Simulation summary

hydroxylated m-HfO2(-111) with 2.3 terminal and 2.3 bridging OH groups per nm², band of the bend of OH bonded to two Hf (the higher in wavenumber of 2 such; 2 modes per cell) at the reacting site before the step O-H* + SiCl4 → O-SiCl3* + HCl, lateral cell size 1.3 nm²
functional: r²SCAN+rVV10
remark: not checked against measurements
out-of-plane IR intensity per cell: 2.0 km/mol

amorphous InGaZnO4 with 6.9 OH per nm², band of the antisymmetric deformation of CH3 bonded to C (4 modes per cell) at the reacting site before the step O-AlMe(OiPr)* + H2O → O-Al(OH)(OiPr)* + CH4 (earlier: AlMe2(OiPr) monomer binds at O-H and loses Me as CH4), 1.2 nm² cell
functional: r²SCAN+rVV10
remark: not checked against measurements; one small patch, and a learned potential made the glass
out-of-plane IR intensity per cell: 6.0 km/mol

SiO2(101) (α-cristobalite, 4.9 single silanols/nm²), band of the Ge-O stretch of O bonded to Ge and Hf (mixed with the Hf-O stretch of O bonded to Ge and Hf; one mode per cell) at the reacting site after the step Ge-O-H* + HfCl4 → Ge-O-HfCl3* + HCl (earlier: GeCl4 binds at O-H and loses Cl as HCl, then H2O replaces the grafted group's Cl with OH, releasing HCl (three times)), lateral cell size 1.6 nm²
functional: PBEsol
remark: not checked against measurements; the product may have lower forms; rough, from few k-points
I_IR per cell (in-plane, x + y): 360 km/mol

Si (001) (2×1 phase, H-capped elsewhere), band of the antisymmetric deformation of SiH3 bonded to Si (2 modes per cell) at the reacting site after the step SiH3Cl(g) → SiH3* + Cl* (at the two atoms of one dimer (bare Si and bare Si)), lateral cell size 2.4 nm²
functional: r²SCAN+rVV10
remark: not checked against measurements; the product may have lower forms
out-of-plane IR intensity per cell: 1.1 km/mol

(0001)-oriented β-Si3N4 with 6.0 NH2 and 6.0 NH surface species per nm², band of the rock of NH2 bonded to Si (one mode per cell) at the reacting site after the step N-H* + SiMe3Cl → N-SiMe3* + HCl, lateral cell size 1.5 nm²
functional: rev-vdW-DF2
remark: not checked against measurements; the product may have lower forms
out-of-plane IR intensity per cell: 3.9 km/mol

bare InAs(110), band of the antisymmetric Hf-Cl stretch of Cl bonded to Hf (one mode per cell) at the reacting site after the step HfCl4 → HfCl3* + Cl*, 1.6 nm² cell
functional: r²SCAN+rVV10
remark: not checked against measurements; noisy force constants; the product may have lower forms
out-of-plane IR intensity per cell: 0.0 km/mol

germanium (100)-(2×1) surface with one SH group and one hydrogen atom per dimer and the groups lined up on one side of the row, band of the rock of CH3 bonded to N (mixed with the antisymmetric N-C stretch of CH3 bonded to N; the 3rd highest in wavenumber of 3 such; 6 modes per cell) at the reacting site after the step S-H* + Hf(NMe2)4 → S-Hf(NMe2)3* + HNMe2, lateral cell size 1.3 nm²
functional: PBEsol
remark: not checked against measurements; the product may have lower forms
out-of-plane IR intensity per cell: 1.1 km/mol

adsorbate-free Ru(0001), band of the symmetric C-H stretch of CH3 bonded to Al (one mode per cell) at the reacting site after the step AlMe3 → AlMe2* + Me*, lateral cell size 1.0 nm²
functional: rev-vdW-DF2
remark: not checked against measurements; the product may have lower forms
out-of-plane IR intensity per cell: 5.7 km/mol

NH2/H-terminated AlN(10-10) (one NH2 on each surface Al, one H on each surface N), band of the bend of NH bonded to three Al (the 2nd highest in wavenumber of 4 such; one mode per cell) at the reacting site before the step N-H* + N-Hf(NH2)3* → (N)2Hf(NH2)2* + NH3 (earlier: HfCl4 binds at N-H and loses Cl as HCl, then NH3 replaces the grafted group's Cl with NH2, releasing HCl (three times)), lateral cell size 0.9 nm²
functional: rev-vdW-DF2
remark: not checked against measurements
out-of-plane IR intensity per cell: 0.5 km/mol

adsorbate-free Mo(110), band of the symmetric stretch of H bonded to Mo and Si (mixed with the antisymmetric stretch of H bonded to Mo and Si; 2 modes per cell) at the reacting site before the step SiH3* → SiH2* + H* (earlier: SiH4 dissociates at its bond to H), lateral cell size 1.1 nm²
functional: PBEsol
remark: not checked against measurements
out-of-plane IR intensity per cell: 15 km/mol